{"formula": "CuAl", "sg": "C2/m", "case": "randomly placed Cl atoms on Cu sites, 6.0 per 100 lattice sites, or 12% of the Cu sites, atoms at rest, averaged over directions", "xc": "r²SCAN + Kubo-Greenwood on PBEsol geometries", "remark": "the lattice partly rebuilt itself on relaxing", "ρ_res [μΩ cm]": 106, "ratio of residual resistivity ρ_0 to defect content [μΩ cm per % of sites]": 18}
{"formula": "Al3Sc intermetallic", "sg": "Pm-3m, cubic", "case": "random distribution of Re on the Al sublattice, concentration 16% on the aluminum sublattice, 12.0 per 100 sites overall, frozen ions, orientationally averaged", "xc": "PBEsol + Kubo-Greenwood", "ρ_res [μΩ cm]": 157, "ratio of residual resistivity ρ_0 to defect content [μΩ cm per % of sites]": 13}
{"formula": "CuAl2 intermetallic", "sg": "I4/mcm, tetragonal", "case": "random distribution of Ni on the Cu sublattice, concentration 74% on the copper sublattice, 24.8 per 100 sites overall, frozen ions, orientationally averaged", "xc": "LDA + Kubo-Greenwood on PBEsol geometries", "remark": "the extrapolation to zero broadening is over 20% unsure", "ρ_res [μΩ cm]": 4.5, "ratio of residual resistivity ρ_0 to defect content [μΩ cm per % of sites]": 0.18}
{"formula": "amorphous phase of W45Si30C25", "case": "melt-quench model, fixed atomic positions", "xc": "LDA + Kubo-Greenwood on PBEsol geometries", "remark": "the same calculation in r2SCAN missed its lab check on glasses; some light atoms bonded to each other; not fully relaxed; a learned potential made the glass", "electrical resistivity in the T → 0 limit [μΩ cm]": 219}
{"formula": "W", "sg": "Im-3m, cubic", "case": "random distribution of Mg on the W sublattice, mean over directions with stationary atoms, 3.0 defects for every 100 sites of the host lattice", "xc": "r²SCAN + Kubo-Greenwood on PBEsol geometries", "remark": "the extrapolation to zero broadening is over 20% unsure; spin-orbit coupling, which is left out, would probably raise it", "ρ_res [μΩ cm]": 22.9, "ratio of residual resistivity ρ_0 to defect content [μΩ cm per % of sites]": 7.6}
{"formula": "NiAl intermetallic", "sg": "Pm-3m, cubic", "case": "random distribution of Si on the Al sublattice, concentration 50% on the aluminum sublattice, 25.0 per 100 sites overall, frozen ions, orientationally averaged", "xc": "r²SCAN + Kubo-Greenwood on PBEsol geometries", "ρ_res [μΩ cm]": 13.4, "ratio of residual resistivity ρ_0 to defect content [μΩ cm per % of sites]": 0.54}
{"formula": "TiSi2", "sg": "Fddd", "case": "randomly placed Zn atoms on Si sites, 6.2 per 100 lattice sites, or 9% of the Si sites, atoms at rest, averaged over directions", "xc": "r²SCAN + Kubo-Greenwood on PBEsol geometries", "ρ_res [μΩ cm]": 37.7, "ratio of residual resistivity ρ_0 to defect content [μΩ cm per % of sites]": 6.1}
{"formula": "Mo", "sg": "Im-3m, cubic", "case": "random distribution of As on the Mo sublattice, mean over directions with stationary atoms, 3.0 defects for every 100 sites of the host lattice", "xc": "PBEsol + Kubo-Greenwood", "ρ_res [μΩ cm]": 23.6, "ratio of residual resistivity ρ_0 to defect content [μΩ cm per % of sites]": 7.9}
{"formula": "nickel silicide NiSi", "sg": "Pnma, orthorhombic", "case": "random distribution of Nb on the Ni sublattice, concentration 6% on the nickel sublattice, 3.1 per 100 sites overall, frozen ions, orientationally averaged", "xc": "LDA + Kubo-Greenwood on PBEsol geometries", "ρ_res [μΩ cm]": 94.4, "ratio of residual resistivity ρ_0 to defect content [μΩ cm per % of sites]": 30}
{"formula": "Ni2Al3 intermetallic", "sg": "P-3m1, trigonal", "case": "random distribution of Cl on the Ni sublattice, concentration 15% on the nickel sublattice, 6.0 per 100 sites overall, frozen ions, orientationally averaged", "xc": "PBEsol + Kubo-Greenwood", "remark": "the lattice partly rebuilt itself on relaxing", "ρ_res [μΩ cm]": 153, "ratio of residual resistivity ρ_0 to defect content [μΩ cm per % of sites]": 26}
{"formula": "cobalt silicide Co2Si", "sg": "Pnma, orthorhombic", "case": "atomic site-swapping disorder, long-range order 0.74, with 1 for full order and 0 for random, initialized ferromagnetically, frozen ions, averaged over directions, 1/ρ = 1/ρ↑ + 1/ρ↓", "xc": "r²SCAN + Kubo-Greenwood on PBEsol geometries", "remark": "not checked against measurements; may be somewhat high, as the method gives the perfect crystal a resistivity too; spin mixing could raise it; the host has few or slow carriers, so it may be off severalfold; any ferromagnetism of this host is weak, and may not be real; this functional tends to overestimate metals' moments", "ρ_res [μΩ cm]": 148}
{"formula": "Rh", "sg": "Fm-3m, cubic", "case": "random distribution of Ir on the Rh sublattice, mean over directions with stationary atoms, 25.0 defects for every 100 sites of the host lattice", "xc": "LDA + Kubo-Greenwood on PBEsol geometries", "remark": "the extrapolation to zero broadening is over 20% unsure; spin-orbit coupling, which is left out, would probably raise it", "ρ_res [μΩ cm]": 3.1, "ratio of residual resistivity ρ_0 to defect content [μΩ cm per % of sites]": 0.12}
{"formula": "Ni3Si", "sg": "Pm-3m", "case": "antisite disorder, long-range order parameter 0.74, where 1 is ordered and 0 random, begun with parallel moments, atoms at rest, averaged over directions, two spin channels in parallel", "xc": "r²SCAN + Kubo-Greenwood on PBEsol geometries", "remark": "not checked against measurements; spin mixing could raise it; unreliable and perhaps mostly an artifact, as the method gives even the perfect crystal a sizable resistivity; the host has few or slow carriers, so it may be off severalfold; this functional tends to overestimate metals' moments", "ρ_res [μΩ cm]": 135}
{"formula": "calcium silicide CaSi", "sg": "Cmcm, orthorhombic", "case": "random distribution of Ca on the Si sublattice, concentration 12% on the silicon sublattice, 6.2 per 100 sites overall, frozen ions, orientationally averaged", "xc": "r²SCAN + Kubo-Greenwood on PBEsol geometries", "remark": "the host has few or slow carriers, so it may be off severalfold; many defects may have changed form on relaxing", "ρ_res [μΩ cm]": 298, "ratio of residual resistivity ρ_0 to defect content [μΩ cm per % of sites]": 48}
{"formula": "Al", "sg": "Fm-3m, cubic", "case": "random distribution of Br on the Al sublattice, mean over directions with stationary atoms, 5.8 defects for every 100 sites of the host lattice", "xc": "r²SCAN + Kubo-Greenwood on PBEsol geometries", "remark": "the lattice partly rebuilt itself on relaxing; a cell changed shape, which a film might not allow", "ρ_res [μΩ cm]": 26.6, "ratio of residual resistivity ρ_0 to defect content [μΩ cm per % of sites]": 4.6}
{"formula": "Ta", "sg": "Im-3m, cubic", "case": "random distribution of Hf on the Ta sublattice, mean over directions with stationary atoms, 3.0 defects for every 100 sites of the host lattice", "xc": "LDA + Kubo-Greenwood on PBEsol geometries", "ρ_res [μΩ cm]": 2.7, "ratio of residual resistivity ρ_0 to defect content [μΩ cm per % of sites]": 0.90}
{"formula": "Ir", "sg": "Fm-3m, cubic", "case": "random distribution of W on the Ir sublattice, mean over directions with stationary atoms, 12.0 defects for every 100 sites of the host lattice", "xc": "LDA + Kubo-Greenwood on PBEsol geometries", "remark": "spin-orbit coupling, which is left out, would probably raise it", "ρ_res [μΩ cm]": 27.3, "ratio of residual resistivity ρ_0 to defect content [μΩ cm per % of sites]": 2.3}
{"formula": "CoSi2", "sg": "Fm-3m", "case": "randomly placed Ni atoms on Co sites, 25.1 per 100 lattice sites, or 75% of the Co sites, atoms at rest, averaged over directions", "xc": "LDA + Kubo-Greenwood on PBEsol geometries", "remark": "the extrapolation to zero broadening is over 20% unsure; functionals differ widely on it", "ρ_res [μΩ cm]": 5.7, "ratio of residual resistivity ρ_0 to defect content [μΩ cm per % of sites]": 0.23}
{"formula": "amorphous phase of W54B36N10", "case": "melt-quench model, fixed atomic positions", "xc": "LDA + Kubo-Greenwood on PBEsol geometries", "remark": "the same calculation in r2SCAN missed its lab check on glasses; some light atoms bonded to each other; a learned potential made the glass", "electrical resistivity in the T → 0 limit [μΩ cm]": 171}
{"formula": "Cu", "sg": "Fm-3m", "case": "randomly placed Zr atoms on Cu sites, 5.8 per 100 lattice sites, atoms at rest, averaged over directions", "xc": "PBEsol + Kubo-Greenwood", "ρ_res [μΩ cm]": 67.1, "ratio of residual resistivity ρ_0 to defect content [μΩ cm per % of sites]": 12}
{"formula": "TiSi", "sg": "Pnma", "case": "randomly placed Ti atoms on Si sites, 3.1 per 100 lattice sites, or 6% of the Si sites, begun with parallel moments, atoms at rest, averaged over directions, two spin channels in parallel", "xc": "r²SCAN + Kubo-Greenwood on PBEsol geometries", "remark": "spin mixing could raise it; may be somewhat high, as the method gives the perfect crystal a resistivity too; the host has few or slow carriers, so it may be off severalfold; this functional tends to overestimate metals' moments; relaxed without spin", "ρ_res [μΩ cm]": 146, "ratio of residual resistivity ρ_0 to defect content [μΩ cm per % of sites]": 47}
{"formula": "amorphous phase of W30Si45N25", "case": "melt-quench model, fixed atomic positions", "xc": "LDA + Kubo-Greenwood on PBEsol geometries", "remark": "the same calculation in r2SCAN missed its lab check on glasses; the true value may be far higher, owing to localization; glasses richer in Si come out far too low; quenched so fast that a real film may be bonded otherwise; not fully relaxed; a learned potential made the glass", "electrical resistivity in the T → 0 limit [μΩ cm]": 380}
{"formula": "amorphous phase of Ti72Si18C10", "case": "melt-quench model, fixed atomic positions", "xc": "PBEsol + Kubo-Greenwood", "remark": "the same calculation in r2SCAN missed its lab check on glasses; a learned potential made the glass", "electrical resistivity in the T → 0 limit [μΩ cm]": 187}
{"formula": "amorphous Ni36Al24C40", "case": "melt-quenched, atoms at rest", "xc": "PBEsol + Kubo-Greenwood", "remark": "the same calculation in r2SCAN missed its lab check on glasses; some light atoms bonded to each other; not fully relaxed; a learned potential made the glass", "electrical resistivity in the T → 0 limit [μΩ cm]": 282}